Formula	Space group	Theory	Formation energy [eV atom⁻¹]
CoGdP	I4$_1$md	DFT-r2SCAN	-1.04
Ni$_5$BaSi$_3$	Cmcm	DFT-r2SCAN	-0.53